First-principles data

the Σ13 (320)[001] symmetric tilt grain boundary in fluorite CoSi2 | PBEsol (remark: not checked against measurements; may include another fault beside the boundary; a lower structure may exist; may depend on the cell's size) | work of separation of the interface 3.16 J/m2
Σ75 (7-51)[11-2] symmetric tilt grain boundary in fcc Rh | PBEsol (remark: not checked against measurements) | work of separation of the interface 4.48 J/m2
(103) twinning interface in monoclinic HfO2 | PBEsol (remark: not checked against measurements; a lower structure may exist; may depend on the cell's size) | work of separation of the interface 2.03 J/m2
[1-210] symmetric tilt grain boundary with (20-21) boundary plane in hcp Hf | RPBE (remark: not checked against measurements) | work of separation of the interface 2.91 J/m2
Σ35 (513)[11-2] symmetric tilt grain boundary in fcc Cu | RPBE (remark: not checked against measurements) | work of separation of the interface 2.12 J/m2
the Σ59 (7-13)[11-2] symmetric tilt grain boundary in bcc W | PBEsol (remark: not checked against measurements) | work of separation of the interface 5.23 J/m2
Σ75 (7-51)[11-2] symmetric tilt grain boundary in diamond-cubic C | r2SCAN (remark: not checked against measurements) | work of separation of the interface 8.46 J/m2
Σ11 (113)[1-10] symmetric tilt grain boundary in CsCl-type NiAl | RPBE (remark: not checked against measurements) | work of separation of the interface 2.89 J/m2
asymmetric Σ3 (55-1)/(117) tilt boundary about [1-10] in face-centred cubic iridium | PBEsol (remark: not checked against measurements) | work of separation of the interface 5.35 J/m2
C at 3.5 atoms per nm² sandwiched between hcp Ru(0001) leads, from bottom to top, no twist between close-packed directions | RPBE (remark: the same calculation in r2SCAN missed its lab check; an idealized interface) | work of separation at the weakest cut 4.19 J/m2
Σ65 (970)[001] symmetric tilt grain boundary in bcc Ta | r2SCAN (remark: not checked against measurements; may depend on the cell's size) | work of separation of the interface 4.37 J/m2
Σ59 [11-2](7-13) STGB in FCC Ag | r2SCAN (remark: not checked against measurements) | work of separation of the interface 1.62 J/m2
junction of two fcc Al(111) electrodes with 3.2 O atoms per nm² between them, bottom-to-top order, close-packed directions parallel, both leads aligned | r2SCAN (remark: this method missed its lab check; an idealized interface) | work of separation at the weakest cut 1.43 J/m2
Σ51 (117)[1-10] symmetric tilt grain boundary in diamond-cubic Ge | PBEsol (remark: not checked against measurements; may not be converged; may depend on the cell's size) | work of separation of the interface 1.62 J/m2
Σ25[001](430) STGB in BCC Mo | RPBE (remark: not checked against measurements) | work of separation of the interface 4.12 J/m2
Mo-terminated A15 Mo3Si(001) / 7 O atoms per nm² / Mo2Si-terminated A15 Mo3Si(001) junction, from bottom to top, no twist between close-packed directions | RPBE (remark: the same calculation in r2SCAN missed its lab check; an idealized interface) | work of separation at the weakest cut 1.54 J/m2
Σ9 (111)/(-1-15)[1-10] asymmetric tilt grain boundary in rock-salt MgO | r2SCAN (remark: not checked against measurements) | work of separation of the interface 1.77 J/m2
Σ77 (8-23)[11-2] symmetric tilt grain boundary in CsCl-type IrAl | PBEsol (remark: not checked against measurements) | work of separation of the interface 3.66 J/m2
Σ11 (113)[1-10] symmetric tilt grain boundary in rock-salt HfN | r2SCAN (remark: not checked against measurements) | work of separation of the interface 3.00 J/m2
RhAl(110)/N/RhAl(110) sandwich (CsCl-type RhAl, 8 N atoms per nm²), from bottom to top, no twist between close-packed directions | RPBE (remark: the same calculation in r2SCAN missed its lab check; an idealized interface) | work of separation at the weakest cut 1.86 J/m2
Σ9 (111)/(-1-15)[1-10] asymmetric tilt grain boundary in diamond-cubic Si | r2SCAN (remark: not checked against measurements) | work of separation of the interface 2.58 J/m2
(211)-twin boundary in MnP-prototype NiSi | r2SCAN (remark: not checked against measurements) | work of separation of the interface 3.16 J/m2
Σ57 (227)[1-10] symmetric tilt grain boundary in CsCl-type RuAl | RPBE (remark: not checked against measurements) | work of separation of the interface 3.16 J/m2
(130) twin boundary of C54-type TiSi2, a < b < c | RPBE (remark: not checked against measurements) | work of separation of the interface 2.57 J/m2